Calculated properties

Crystal	Symmetry	Case	Method	Result
LaIrSbO₆	P312	-4.5% biaxial strain parallel to (0001)	MS-B86bl	near-Fermi-level density of states (DOS, window half-width ≈ 0.2 eV) 0.555 states/eV per atom; spin polarisation in the vicinity of the Fermi level -95.37 %; max. atomic spin moment ms 0.639 Bohr magnetons; energy difference ΔE with respect to the unstrained lattice 46.36 meV/atom; average in-plane normal stress (+ tensile, − compressive) -11.46 GPa
Lu₂Mo₂C₃	C2/m	+0.75% biaxial strain parallel to (001)	DFT (LDA)	near-Fermi-level density of states (DOS, window half-width ≈ 0.2 eV) 0.325 states/eV per atom